DFT results

When ZnGa₂Se₂S₂ (Pm, #6) is calculated with r2SCAN+D3(BJ) (remark: doubtful: it includes the strain energy of another functional's geometry), the ΔE_mix vs. R3m ZnGa₂Se₄ and R3m ZnGa₂S₄ is 8.657 meV atom⁻¹.
When ordered ZnGa₂Se₂.₅S₁.₅ (Pm, #6) is calculated with DFT-LDA (remark: doubtful: it includes the strain energy of another functional's geometry), the ΔE_mix vs. R3m ZnGa₂Se₄ and R3m ZnGa₂S₄ is 5.351 meV atom⁻¹.